transition-state theory on optB88-vdW//r2SCAN+rVV10 run on amorphous SiO₂ with 4.1 OH/nm², dicarbonyl(cyclopentadienyl)cobalt adsorbed on a full inhibitor layer of bis(dimethylamino)dimethylsilane (bound by SiMe2(NMe2)2 + H* → SiC4H12N* + C2H7N; 2.1 per nm²), lateral cell area 1.45 nm², under 10 Pa of gas (remark: not checked against measurements; one patch of a glass that a learned potential made; the slab has a lower form; with estimated vibrations) finished: log10 of the equilibrium fractional coverage by the intact molecule, ignoring reactions (250 °C) = -5.9
transition-state theory on optB88-vdW//r2SCAN+rVV10 run on bare (111) face of copper, triisobutylaluminium adsorbed, 1.48 nm² supercell (remark: not checked against measurements) finished: Arrhenius activation energy of molecular desorption (250 °C) = 1.59 eV, log10 of the rate constant of molecular desorption in s⁻¹ (150 °C) = -0.4, log10 of the rate constant of molecular desorption in s⁻¹ (250 °C) = 3.2, log10 of the rate constant of molecular desorption in s⁻¹ (350 °C) = 5.7, log10 of the rate constant of molecular desorption in s⁻¹ (450 °C) = 7.4
transition-state theory on HSE06-D3(BJ)//r2SCAN+rVV10 run on amorphous HfO₂ with 6.7 OH/nm², reaction [C4H7O2]* + Hf(NMe2)4 → NMe2* + [C4H7O2]Hf(NMe2)3* (Hf(NMe2)4 = tetrakis(dimethylamido)hafnium) at a full inhibitor layer of butanoic acid (bound by nPrCOOH + OH* → C4H7O2* + H2O; 5.0 per nm²), lateral cell area 1.19 nm², under 10 Pa of gas (remark: not checked against measurements; from a constrained structure, not a true saddle; one patch of a glass that a learned potential made; with estimated vibrations) finished: Arrhenius activation energy of the reaction from the adsorbed state (250 °C) = 3.66 eV, log10 of the rate constant of the reaction from the adsorbed state in s⁻¹ (250 °C) = -27.7, log10 of the reaction probability per collision (250 °C) = -41.0
transition-state theory on rev-vdW-DF2//r2SCAN+rVV10 run on pristine TiN(100), tricarbonyl(cycloheptatriene)molybdenum adsorbed on a full inhibitor layer of aniline (bound by aniline → C6H6N* + ½ H2; 4.5 per nm²), lateral cell area 1.78 nm², under 10 Pa of gas (remark: not checked against measurements; with estimated vibrations) finished: log10 of the equilibrium fractional coverage by the intact molecule, ignoring reactions (250 °C) = -10.6
r2SCAN+rVV10 run on bare (0001) face of ruthenium, reaction Hf(MeCp)2Me2 → C14H19Hf* + H* (by C-H scission; Hf(MeCp)2Me2 = dimethylbis(methylcyclopentadienyl)hafnium) at a full inhibitor layer of aniline (bound by aniline → C6H6N* + ½ H2; 1.9 per nm²), less one molecule per cell,, 1.57 nm² supercell finished: reacting C-H distance at the transition state = 1.50 Å, reacting H-Ru distance at the transition state = 1.74 Å, reacting C-Ru distance at the transition state = 2.15 Å
rev-vdW-DF2//r2SCAN+rVV10 run on bare (110) face of tungsten, reaction [C2H5O]* + MoF6 → F* + [C2H5O]MoF5 at a full inhibitor layer of ethanol (bound by EtOH → C2H5O* + ½ H2; 6.7 per nm²), 1.48 nm² supercell (remark: not checked against measurements; the top may be a constrained point on the way into the layer) finished: transition-state energy (relative to the separated reactants) = 0.04 eV
transition-state theory on HSE06-D3(BJ)//r2SCAN+rVV10 run on amorphous Al₂O₃ with 7.2 OH/nm², diethylzinc adsorbed on a full inhibitor layer of (dimethylamino)trimethylsilane (bound by SiMe3(NMe2) + H* → SiC3H9* + C2H7N; 2.7 per nm²), lateral cell area 1.11 nm², under 10 Pa of gas (remark: not checked against measurements; one patch of a glass that a learned potential made; the slab has a lower form; with estimated vibrations) finished: log10 of the equilibrium fractional coverage by the intact molecule, ignoring reactions (250 °C) = -6.1
transition-state theory on rev-vdW-DF2//r2SCAN+rVV10 run on bare (111) face of iridium, tetrakis(dimethylamido)hafnium adsorbed on a full inhibitor layer of (dimethylamino)trimethylsilane (bound by SiMe3(NMe2) → SiC5H14N* + ½ H2; 1.9 per nm²), 1.59 nm² supercell (remark: not checked against measurements; with estimated vibrations) finished: log10 of the rate constant of molecular desorption in s⁻¹ (150 °C) = 11.9